DFT results

At the r2SCAN+rVV10 level, polar o-HfO₂ with 6.25% of the cations replaced by Sc and 1.56% of the O sites left vacant as compensation ((111) thin film under -1% biaxial strain, one quasirandom Hf₃₀Sc₂O₆₃ supercell) shows an effective CN of Sc of 6.3, a d_mean(Sc), bond length of 2.129 Å, an effective CN of Hf of 6.7, a d_mean(Hf), bond length of 2.122 Å, an effective CN of O of 3.4 and a d_mean(O), bond length of 2.121 Å.
At the r2SCAN+rVV10 level, (Ga, Sc)-codoped Hf₀.₅Zr₀.₅O₂ in the antipolar Pbca structure (6.25% and 6.25% cation substitution, respectively, with compensating vacancies at 3.12% of O sites) (fully relaxed, single Hf₁₄Zr₁₄Ga₂Sc₂O₆₂ SQS) shows an effective CN of Sc of 6.0, a d_mean(Sc), bond length of 2.143 Å, an effective CN of O of 3.4 and a d_mean(O), bond length of 2.121 Å.
At the r2SCAN+rVV10 level, (Sc, P) co-doped monoclinic Hf₀.₅Zr₀.₅O₂ (P21/c) with 3.12% Sc and 3.12% P on the cation sites (fully relaxed, single Hf₁₅Zr₁₅ScPO₆₄ SQS) shows an effective CN of Sc of 6.4, a d_mean(Sc), bond length of 2.144 Å, an effective CN of Hf of 6.6, a d_mean(Hf), bond length of 2.122 Å, an effective CN of Zr of 6.6 and a d_mean(Zr), bond length of 2.133 Å.
According to r2SCAN+rVV10, tetragonal (P42/nmc) Hf0.5Zr0.5O2 with Sc on 6.25% of the cation sites and compensating vacancies on 1.56% of the O sites (clamped to the polar phase's (111) plane at +1% biaxial strain, in its own lowest orientation, one quasi-random Hf15Zr15Sc2O63 cell) has an effective CN of Sc of 6.2, a d_mean(Sc), bond length of 2.143 Å, an effective CN of Hf of 6.4, a d_mean(Hf), bond length of 2.125 Å, an effective CN of Zr of 6.6 and a d_mean(Zr), bond length of 2.150 Å.
At the r2SCAN+rVV10 level, scandium-doped ZrO₂, antipolar orthorhombic phase (Pbca), 12.5% of cation sites doped, 3.12% of oxygen sites vacant as compensation (fully relaxed, single Zr₂₈Sc₄O₆₂ SQS) shows an effective CN of Sc of 6.4, a d_mean(Sc), bond length of 2.140 Å, an effective CN of Zr of 6.6, a d_mean(Zr), bond length of 2.140 Å, an effective CN of O of 3.4 and a d_mean(O), bond length of 2.141 Å.
According to r2SCAN+rVV10, Sc-doped monoclinic ZrO₂ (P21/c) with Sc on 6.25% of cation sites and charge-compensating vacancies on 1.56% of O sites (epitaxial constraint: polar phase (001), biaxial strain -2%, orientation of lowest energy for this phase, 1 SQS, Zr₃₀Sc₂O₆₃) has an effective CN of Sc of 6.2, a d_mean(Sc), bond length of 2.109 Å, an effective CN of Zr of 6.6, a d_mean(Zr), bond length of 2.120 Å, an effective CN of O of 3.4 and a d_mean(O), bond length of 2.119 Å.
At the r2SCAN+rVV10 level, Sc/Ta co-substituted rutile TiO₂ (1 Sc and 1 Ta per 8 f.u., each replacing one Ti) (stress-free Cm structure, most stable atomic arrangement found) (remark: not checked against measurements; functionals give different space groups) shows an effective coordination number (ECN) of scandium of 6, a largest deviation of Sc from its ideal lattice site of 0.00 Å, an average bond length at the Ta sites of 1.979 Å, a shortest Ta bond length of 1.964 Å, an effective coordination number (ECN) of tantalum of 6 and a largest deviation of Ta from its ideal lattice site of 0.03 Å.
At the r2SCAN+rVV10 level, Sc:HfO₂ in the non-polar Pbcn phase, with Sc on 12.5% of cation sites and compensating V_O on 3.12% of O sites (fully relaxed, single Hf₂₈Sc₄O₆₂ SQS) shows an effective CN of Sc of 5.1, a d_mean(Sc), bond length of 2.065 Å, an effective CN of Hf of 5.7, a d_mean(Hf), bond length of 2.077 Å, an effective CN of O of 2.9 and a d_mean(O), bond length of 2.077 Å.
At the r2SCAN+rVV10 level, P42/nmc-phase HfO₂ with 6.25% Sc cation substitution, charge-compensated by vacancies on 1.56% of O sites, plus uncompensated vacancies on another 1.56% of O sites (fully relaxed, single Hf₃₀Sc₂O₆₂ SQS) (remark: the tetragonal cell is distorted, and is tetragonal only on average) shows an effective CN of Sc of 5.6, a d_mean(Sc), bond length of 2.170 Å, an effective CN of Hf of 6.5, a d_mean(Hf), bond length of 2.129 Å, an effective CN of O of 3.4 and a d_mean(O), bond length of 2.132 Å.
According to r2SCAN+rVV10, tetragonal (P42/nmc) HfO2 with Sc on 18.8% of the cation sites and compensating vacancies on 4.69% of the O sites (stress-free, one quasi-random Hf26Sc6O61 cell) (remark: the tetragonal cell is distorted, and is tetragonal only on average; nearer to cubic than to tetragonal) has an effective CN of Sc of 6.4, a d_mean(Sc), bond length of 2.157 Å, an effective CN of Hf of 6.8, a d_mean(Hf), bond length of 2.133 Å, an effective CN of O of 3.6 and a d_mean(O), bond length of 2.140 Å.
According to r2SCAN+rVV10, Sc,Ta-codoped polar orthorhombic ZrO₂ (Pca2₁) with 3.12% Sc and 3.12% Ta on the cation sites (fully relaxed, single Zr₃₀ScTaO₆₄ SQS) has an effective CN of Sc of 6.7, a d_mean(Sc), bond length of 2.163 Å, an effective CN of Zr of 6.7, a d_mean(Zr), bond length of 2.145 Å, an effective CN of Ta of 6.6 and a d_mean(Ta), bond length of 2.044 Å.
At the r2SCAN+rVV10 level, ZrO₂ in the orthorhombic Pbcn structure with 12.5% Sc and 12.5% Nb substitution on the cation sublattice (fully relaxed, single Zr₂₄Sc₄Nb₄O₆₄ SQS) shows an effective CN of Sc of 5.8, a d_mean(Sc), bond length of 2.107 Å, an effective CN of Zr of 5.7, a d_mean(Zr), bond length of 2.091 Å, an effective CN of Nb of 5.5 and a d_mean(Nb), bond length of 1.976 Å.